Simulation summary

According to r2SCAN+D3(BJ), C₄H₁₂F₄O₂Te₂Sn₂ (space group P1̄, #2) has a hole effective mass m_h* harmonically averaged over directions of 3.923 m_e.